Crystal & Symmetry & Case & Method & E_surf [J/m2] \\
\hline
Ga4SbP3 & I-42m & (103) surface & r2SCAN+rVV10 & 1.0 \\